First-principles data

We ran MACE-MPA-0+D3(BJ) (machine-learned potential) on Sc2InGaO6 [P-3m1] and found that its min. optical phonon freq. at Γ (imag. as negative) is 46.37 cm-1. We ran DFT-HSE06 on trigonal In3P2As [P3m1, No. 156] and found that its theoretical direct band gap is 0.542 eV. We ran DFT-r2SCAN on a two-dimensional structure of zirconium chloronitride (+1.5% uniaxial strain in its plane, at right angles to a shortest lattice vector) and found that its min. optical phonon freq. at Γ (imag. as negative) is 120.6 cm-1. When CsCl-type rubidium bromide (+2.25% uniaxial strain along [110], other dimensions held) is calculated with PW91, the m_e* is 0.32 m_0. When AgCuIn4 [I422] is calculated with PET-MAD-S 1.6 (machine-learned potential) (remark: without LO-TO splitting), the highest-frequency Γ mode without LO–TO splitting is 174 cm-1. We ran GW (G0W0 from PBEsol) on trigonal InAl3P2As2 [P3m1, No. 156] (on the lattice of GaAl3P2As2) and found that its theoretical direct band gap is 1.724 eV. We ran DFT-PBEsol on cubic YHfFe4 [F-43m, No. 216] (on the lattice of ScHfFe4) and found that its average nearest-neighbour interatomic distance is 2.556 Å and its average distance from the Y site to its 16 nearest neighbors is 2.875 Å. We ran DFT-r2SCAN on hexagonal ScY2AlO6 [P-6m2, No. 187] and found that its heat of formation is -3.69 eV per atom.